With r²SCAN, we obtain for a substitutional I impurity at the Se site (next to 2 Cd and 2 Mg) in triclinic Cd2 Mg1 Se1 Te2 [P1, triclinic] (1 out of 6) a substitution energy of 1.49 eV.
Calculations on a substitutional Hg impurity at the Cd site in monoclinic Cd1 Cu2 S2 Se2 Si1 [C2, monoclinic] (1 out of 4) with SG4 (remark: doubtful: it includes the strain energy of another functional's geometry) yield a substitution energy of 0.75 eV.
With r²SCAN, we obtain for a substitutional Bi impurity at the Si site in monoclinic Cu₂SiS₃ [Cc, monoclinic] (1 out of 6) a substitution energy of 1.98 eV.
Calculations on a substitutional W impurity at the Bi site in tetragonal Bi1 Cu3 Se4 [I4̄2m, tetragonal] (1 out of 4) with vdW-DF-C09 (remark: doubtful: it includes the strain energy of another functional's geometry) yield a substitution energy of 0.96 eV.
Calculations on a substitutional N impurity at the S site (4-fold site) in orthorhombic Mg1 S4 Ta2 [Imm2, orthorhombic] (1 out of 20) with GGA-PBEsol yield a substitution energy of 0.79 eV.
With PET-MAD-S 1.6 (machine-learned potential), we obtain for a substitutional Ga impurity at the Cd site in tetragonal Cd1 Hg2 Mg1 Se4 [I4̄2m, tetragonal] (1 out of 4) a substitution energy of 0.17 eV.
Calculations on a substitutional Mo impurity at the Ti site in cubic Cu1 Ni4 Ti1 [F4̄3m, cubic] (1 out of 4) with r²SCAN yield a substitution energy of 1.82 eV.
With SCAN+rVV10, we obtain for a substitutional Ag impurity at the Ti site in rhombohedral C5 Hf2 Nb1 Ti2 [R3̄m, rhombohedral] (1 out of 8) (remark: doubtful: it includes the strain energy of another functional's geometry) a substitution energy of 7.73 eV.
With PET-MAD-S 1.6 (machine-learned potential), we obtain for a substitutional N impurity at the Se site in stannite Cu₂CdGeSe₄ [I4̄2m, tetragonal] (1 out of 16) a substitution energy of 1.86 eV.
Calculations on Si substituting for Al in MgZrRhAl [F-43m] (1 in 8) with HSE (remark: doubtful: it includes the strain energy of another functional's geometry) yield a substitution energy of 0.83 eV.
Calculations on Br substituting for O (next to 4 Ta) in Mg3Ta6O11 [P-3m1] (1 in 22) with BEEF-vdW (remark: doubtful: it includes the strain energy of another functional's geometry) yield a substitution energy of 7.29 eV.
Calculations on N substituting for S (next to 2 Mo and 1 Ta) in a sheet of TaMoS2Se2 (1 in 12) with r²SCAN yield a substitution energy of 1.74 eV.
Calculations on a substitutional Se impurity at the O site in zircon-type ScVO₄ (1 out of 24) with r²SCAN yield a substitution energy of 4.98 eV.
Calculations on a substitutional Cr impurity at the Nb site in L12 NbRu₃ (1 out of 8) with r²SCAN (remark: doubtful) yield a substitution energy of 1.41 eV.
Calculations on a substitutional Ag impurity at the Au site in tetragonal Au1 Nb3 [P4/mmm, tetragonal] (1 out of 8) with r²SCAN yield a substitution energy of 1.01 eV.
Calculations on Sb substituting for Ge (site 4 of 6) in Ge3Si [P21/m] (1 in 24) with MACE-MPA-0 (machine-learned potential) yield a substitution energy of 0.41 eV.
Calculations on a substitutional Ca impurity at the La site in hexagonal Hf1 La3 Sb5 [P6₃/mcm, hexagonal] (1 out of 12) with r²SCAN yield a substitution energy of 1.07 eV.
With r²SCAN, we obtain for a substitutional Cu impurity at the Ag site (12-fold site) in monoclinic Ag8 Al4 Y1 [C2/m, monoclinic] (1 out of 16) (remark: doubtful: it includes the strain energy of another functional's geometry) a substitution energy of -0.05 eV.
With HSE, we obtain for a substitutional W impurity at the Ca site in cubic CaSiO₃ perovskite (1 out of 8) (remark: doubtful: it includes the strain energy of another functional's geometry) a substitution energy of 11.11 eV.
Calculations on a substitutional Pb impurity at the In site (next to 6 Cu) in hexagonal Co1 Cu1 In2 [P6/mmm, hexagonal] (1 out of 18) with r2SCAN+rVV10 yield a substitution energy of 0.77 eV.
With r2SCAN+rVV10, we obtain for Cd substituting for Nb in Ba2LaNbO6 [C2/m] (1 in 4) a substitution energy of 11.42 eV.
Calculations on Sb substituting for Se in Pb2SnS2Se [P-3m1] (1 in 4) with MACE-MPA-0 (machine-learned potential) yield a substitution energy of 1.66 eV.
With MS1, we obtain for a substitutional As impurity at the S site in orthorhombic ordered MgS₀.₂₅Te₀.₇₅ [Pmn2₁, orthorhombic] (1 out of 4) (remark: doubtful: it includes the strain energy of another functional's geometry) a substitution energy of 3.22 eV.
Calculations on a substitutional S impurity at the Te site (next to 4 Hg) in tetragonal Cd1 Hg1 Se1 Te1 [P4̄m2, tetragonal] (1 out of 8) with r2SCAN+D3(BJ)-ATM yield a substitution energy of -0.14 eV.
Calculations on a substitutional S impurity at the O site in η-carbide-type Ti₃Cu₃O (1 out of 4) with r²SCAN yield a substitution energy of 3.39 eV.
With r2SCAN+SOC, we obtain for a substitutional Hf impurity at the Ta site (site 2 of 2) in rhombohedral C5 Ta4 Ti1 [R3̄m, rhombohedral] (1 out of 16) a substitution energy of -0.96 eV.
With r²SCAN, we obtain for Ge substituting for Bi in K2AuBi [Cmcm] (1 in 8) a substitution energy of 1.09 eV.
With GGA-PBEsol, we obtain for Sn substituting for Al in Ni4Al [C2/m] (1 in 6) a substitution energy of 1.04 eV.
With DFT-LDA, we obtain for a substitutional Pb impurity at the Mo site in rhombohedral Cr3 Fe1 Mo2 [R3̄m, rhombohedral] (1 out of 8) (remark: doubtful: it includes the strain energy of another functional's geometry) a substitution energy of 2.12 eV.
With r²SCAN, we obtain for a substitutional Sn impurity at the Ta site in orthorhombic O4 Sb1 Ta1 [Pnna, orthorhombic] (1 out of 8) a substitution energy of 6.54 eV.
Calculations on a substitutional Ge impurity at the Ga site in cubic Ga1 Ir2 Zn1 [Fm3̄m, cubic] (1 out of 8) with HSE yield a substitution energy of 0.21 eV.
Calculations on a substitutional Ge impurity at the Si site in monoclinic S5 Sc6 Si1 [C2/m, monoclinic] (1 out of 4) with GGA-PBEsol yield a substitution energy of -0.22 eV.